| crystal | space group | system | method | remark | result |
|---|---|---|---|---|---|
| UIrGe | No. 62 | gap: HSE06 | r2SCAN, with independent particles | - | absorber thickness for OD = 3 at λ = 193 nm 49 nm; film RI at 193 nm 1.89; extinction coefficient κ of the film at a wavelength of 193 nm 2.15 |
| Li₂ErCuBr₆ | No. 5 | - | HSEsol | 4f levels left out | calculated energy band gap 4.21 eV |